{"formula": "Ir3Hf on amorphous Al2O3", "xc": "DFT (r2SCAN)", "remark": "a learned potential made the glass; this method failed a lab check: effective work function on HfO₂", "Φ_m,eff [eV]": 4.60}
{"formula": "rhombohedral Ba2NF (0001) on top of orthorhombic Ag2BaSnS4 (010)", "xc": "r2SCAN+rVV10 with HSE06 band edges", "band offset VBM(Ba2NF) − VBM(Ag2BaSnS4) [eV]": 0.645, "band offset CBM(Ba2NF) − CBM(Ag2BaSnS4) [eV]": 1.16}
{"formula": "Pnnm NiSb2(110) on I-42d CuAlTe2(110)", "xc": "r2SCAN+rVV10", "remark": "this method failed a lab check: work of separation", "interfacial work of separation [J/m2]": 0.872}
{"formula": "cubic NaF (100) on top of tetragonal Cs2HgO2 (001), coincidence cell 2", "xc": "r2SCAN+rVV10 with HSE06 band edges", "band offset VBM(NaF) − VBM(Cs2HgO2) [eV]": -4.73, "band offset CBM(NaF) − CBM(Cs2HgO2) [eV]": 0.699}
{"formula": "Fm-3m NbC(100) on Im-3m Ta(110)", "xc": "r2SCAN+rVV10", "interfacial work of separation [J/m2]": 4.40, "minimum interfacial distance [Å]": 2.15, "ΔΦ (NbC relative to Ta) [eV]": -1.19}
{"formula": "cubic Ba2MgWO6 (100) on top of monoclinic Al2O3 (100)", "xc": "r2SCAN+rVV10 with HSE06 band edges", "band offset VBM(Ba2MgWO6) − VBM(Al2O3) [eV]": -0.293, "band offset CBM(Ba2MgWO6) − CBM(Al2O3) [eV]": -2.64}
{"formula": "PbTiO3/CaSnO3 heterojunction, (001) orientation, at the in-plane lattice constant of PbTiO3", "xc": "a dielectric-dependent hybrid with spin–orbit coupling", "band offset VBM(PbTiO3) − VBM(CaSnO3) [eV]": 1.80, "calculated bandgap of PbTiO3 [eV]": 2.47, "calculated bandgap of CaSnO3 [eV]": 5.08}
{"formula": "Sr5Cd3Sb3F7", "sg": "P4/nmm", "xc": "r2SCAN+rVV10", "formation energy [eV/atom]": -2.73}
{"formula": "F-43m ZnTe(110) on P41212 SiO2(100)", "xc": "r2SCAN+rVV10", "minimum interfacial distance [Å]": 1.83}
{"formula": "cubic BN (111)B with a rhombohedral Ga2O3 (0001) overlayer", "xc": "r2SCAN+rVV10", "interfacial work of separation [J/m2]": 2.84, "minimum interfacial distance [Å]": 1.38, "interface dipole [eV]": -2.69}
{"formula": "cubic NaCl (100) with a tetragonal Zr3Te (100) overlayer, coincidence cell 2", "xc": "r2SCAN+rVV10", "minimum interfacial distance [Å]": 2.66, "interface dipole [eV]": 1.16}
{"formula": "Ta/Si (111) Schottky contact", "xc": "r2SCAN with HSE06 band edges", "Schottky barrier height for electrons [eV]": 0.420, "Schottky barrier height for holes [eV]": 0.699, "experiment": "Ta on Si: Schottky barrier for electrons = 0.59 eV (n-type, approximate typical value, thin silicide layer forms at interface)"}
{"formula": "Tc4N", "sg": "C2/m", "case": "(112) surface", "xc": "DFT (r2SCAN)", "surface energy [J/m2]": 1.96}
{"formula": "Cmcm NbB(010) on P63mc AlN(10-10)", "xc": "r2SCAN+rVV10", "minimum interfacial distance [Å]": 2.44, "interface dipole [eV]": 0.896}
{"formula": "Pm-3m BaZrO3(100) on P41212 TeO2(101)", "xc": "r2SCAN+rVV10", "interfacial work of separation [J/m2]": 1.22, "minimum interfacial distance [Å]": 2.03, "interface dipole [eV]": -0.482}
{"formula": "tetragonal CaMoO4 (112) on top of monazite-type LaVO4 (001)", "xc": "r2SCAN+rVV10 with HSE06 band edges", "band offset VBM(CaMoO4) − VBM(LaVO4) [eV]": 0.0555, "band offset CBM(CaMoO4) − CBM(LaVO4) [eV]": -0.243}